Simulation summary

Q: What does r²SCAN give for a cubic Al1 Cu1(210) slab [Pm-3m, #221]?
A: The work function φ is 4.53 eV.

Q: What does r²SCAN give for the (0001) surface of Ca2Co2Cl [P63/mmc]?
A: The work function φ is 3.55 eV.

Task: estimate the r²SCAN result for an orthorhombic Ga1 Ru2 Y2(001) slab [Immm, #71].
Answer: work function φ 2.30 eV

Q: What does r²SCAN give for a tetragonal La1 Ni2 Sb1 Sn1(100) slab [P4/nmm, #129] (no spin)?
A: The work function φ is 4.08 eV.

Q: What does r²SCAN give for a tetragonal Al1 Th2(111) slab [I4/mcm, #140]?
A: The work function φ is 3.34 eV.

Task: estimate the r²SCAN result for a triclinic Ge1 Pd4(20-1) slab [P-1, #2].
Answer: work function φ 4.87 eV

Q: What does r²SCAN give for an orthorhombic Ce1 Mo1 N2(112) slab [Pnma, #62]?
A: The work function φ is 3.21 eV.

Task: estimate the r²SCAN result for a monoclinic Al2 Ge1 Mn2(201) slab [C2/m, #12].
Answer: work function φ 4.35 eV

Task: estimate the r²SCAN result for a tetragonal Si1 Ti3(100) slab [P4$_{2}$/n, #86].
Answer: work function φ 3.86 eV

Q: What does r²SCAN give for a tetragonal Be2 Ga1 Ti2(201) slab [P4/mbm, #127]?
A: The work function φ is 4.26 eV.

Task: estimate the r²SCAN result for a cubic Ag1 Pt7(110) slab [Fm-3m, #225].
Answer: work function φ 5.17 eV

Task: estimate the r²SCAN result for a hexagonal B4 Sc1 Ti1(10-12) slab [P6/mmm, #191].
Answer: work function φ 4.01 eV